DFT results

PbHg2Zn3Se6 (space group Cm); PET-MAD-S 1.6 (machine-learned potential); shear modulus (VRH average) 10.73 GPa; E_VRH 28.82 GPa; highest Gamma-point phonon wavenumber of the calculated cell 213.2 cm^-1; Poisson's ratio (Hill) 0.342; longitudinal sound velocity vl (polycrystalline) 2.604 km/s; polycrystalline shear wave velocity 1.275 km/s
La5Pb3Cl (space group P63/mcm), substitutional Si on the Pb site, substitution level 1/12; PET-OMAD-S (machine-learned potential); energy of substitution -0.08 eV
Mg8Zn4O11Cl (space group P3m1); SCAN (remark: doubtful); largest local magnetic moment (spin contribution) 0.016 μB
Ni, (110) face, t_film = 14.7 Å; GGA-PBEsol; total magnetic moment per atom 0.64 μB per atom
BiGaCS (space group R3m), nanosheet, 1-layer; PBE+D3(BJ) (remark: doubtful); valence band maximum below the vacuum level 6.14 eV
HfNi4P2 (space group P42/mnm); PET-OMat-S (machine-learned potential); cell volume per atom 12.1 Å³ per atom
ordered Cd0.5Zn0.5S (space group P3m1), (11-20) face, t_film = 5.9 Å; PET-OMat-S (machine-learned potential); γ_surf 0.34 J/m2
B6AsN5 (space group P31m); GFN1-xTB (tight binding); calculated E_gap 4.61 eV
Li2PtSb (space group F-43m), (110) face, t_film = 13.5 Å; GGA-PBE; DOS near EF (about ±0.2 eV) 0.342 states/eV per atom
In5GaTe2Se4 (space group Cm), nanosheet, 1-layer; r2SCAN+rVV10 (remark: doubtful); electron affinity χ 4.39 eV
CoNiCu (space group I4mm), (110) face, t_film = 8.8 Å; EAM (force field); γ_surf 1.82 J/m2
Ru2CoCuAl8 (space group P4/mmm), substitutional Fe on the Ru site (next to 8 Al and 2 Co), substitution level 1/8; r2SCAN+rVV10; DOS near EF (about ±0.4 eV) 0.340 states/eV per atom
Cd6Se3Te2S (space group Cm); GGA-PBE; calculated E_gap 0.56 eV
WGeSi (space group I4mm), (110) face, t_film = 13.9 Å; RPBE; DOS near EF (about ±0.2 eV) 0.554 states/eV per atom
ordered InP0.5Sb0.5 (space group P3m1), substitutional Te on the Sb site, substitution level 1/9; PW91 (remark: doubtful: it includes the strain energy of another functional's geometry); energy of substitution -0.23 eV
Sn2Pt2S7Se (space group P3m1), neutral S self-interstitial, 36-atom supercell; HSE06@PBE; calculated largest energy gap near the Fermi level 0.915 eV; calculated gap between the highest occupied and lowest unoccupied levels 0.915 eV
Hf3C2N (space group I4/mmm), (110) face, t_film = 9.1 Å; GGA-PBEsol; γ_surf 1.83 J/m2
Sc3InGa2N6 (space group Cm); r²SCAN; E_f -1.09 eV/atom
ordered AlP0.5Sb0.5 (space group P-4m2), substitutional Si on the Al site, substitution level 1/16; GGA-PBEsol; energy of substitution 1.42 eV
Sr2CaF6 (space group P-3m1), (11-20) face, t_film = 5.9 Å; DFT-LDA; γ_surf 0.74 J/m2
SrGa2Al2 (space group Imm2); GGA-PBE (remark: doubtful: it includes the strain energy of another functional's geometry); E_f -0.37 eV/atom
eta2-AlCu, neutral Al-on-Cu antisite (site 1 of 3), 30-atom simulation cell, Al-rich chemical potentials; PBEsol+D3(BJ) (remark: doubtful: it includes the strain energy of another functional's geometry); formation energy E_f 0.34 eV
ordered Bi2S1.5Se1.5 (space group C2/m), nanosheet, 1-layer; r2SCAN+D3(BJ); valence band maximum below the vacuum level 6.37 eV
CdCl2-type CoCl2, nanosheet, 3 monolayers; LDA (VWN)+U; total magnetic moment per atom 1.00 μB per atom
Ta2NbAsC2 (space group Pm); r²SCAN; lattice parameter along the a axis 5.703 angstrom; unit cell dimension b 2.980 angstrom; c-axis lattice parameter 5.834 angstrom; crystal density 10.60 g/cm³; average distance from each atom to its closest neighbor 2.218 angstrom; mean nearest-neighbour (NN) distance of arsenic for a coordination number of 5 2.659 angstrom
ZrN (space group P63/mmc), neutral H interstitial, 36-atom simulation cell, Zr-rich chemical potentials; PET-OMat-S (machine-learned potential); formation energy E_f 0.54 eV
Ti2TaNiPd2Ge3 (space group Amm2); r²SCAN (remark: doubtful: it includes the strain energy of another functional's geometry); E_f -0.58 eV/atom
Al3PAsSb (space group P3m1), neutral Al vacancy (next to 3 P and 1 Sb), 24-atom host supercell, chemical potentials taken from the elemental phases; r²SCAN; formation energy E_f 3.88 eV
HfO2 (space group Pca21), neutral Hf vacancy, 24-atom cell, O-rich; GGA-PBE (remark: doubtful: it includes the strain energy of another functional's geometry); formation energy E_f 5.03 eV
ilmenite-type MgGeO3 (space group R-3); GGA-PBE; E_f -2.03 eV/atom; vs experimental value: MgGeO3 (phase not stated): formation enthalpy = -1208.3 kJ/mol, or -2.5046 eV/atom (298 K)
CsBC7 (space group Amm2); GGA-PBEsol; B0 99 GPa
NbWMo (space group P3m1), neutral Mo vacancy, 27-atom host supercell, chemical potentials taken from the elemental phases; GGA-PBEsol (remark: doubtful); formation energy E_f 4.25 eV